r2SCAN+rVV10 predicts that WF6 adsorbed on Ge(111), with one H on each top Ge atom (coverage 0.80 per nm², intact) (remark: the gap nearly closes, so it's sensitive to the cell and method) has a shortest non-bonded adsorbate W to surface H distance of 3.58 angstrom and a largest Δr(W–F) upon adsorption of 0.011 angstrom.